DFT results

| Formula | Symmetry | Case | Theory | Mean electron mass [m_e] |
|---|---|---|---|---|
| CaTi2O5 | Pmmn | at p = 15 GPa | PBE+rVV10L | 0.79 |